Calculated properties

PbBr2 (#136)
functional: r2SCAN+rVV10
magnetization M: 0.00 μB per atom